First-principles data

Calculations on GaCr₃S₅ (space group P1) with r2SCAN yield a calculated min. direct gap of 1.04 eV.
With HSE06, we obtain for Na₃HPo (space group Pm-3m) a calculated min. direct gap of 2.96 eV, a calculated band gap with SOC of 2.26 eV and a calculated spin-orbit-corrected direct band-gap energy of 2.26 eV.